Calculated properties

## TiAl2 (Cmmm, No. 65), vacancy-carbon pair (V(Ti)–C(i)), with the a axis shorter than b
RPBE + defect scattering theory results
remark: not checked against measurements
average residual resistivity per at.% over crystal directions, dilute limit: 49.9 μΩ cm per at.%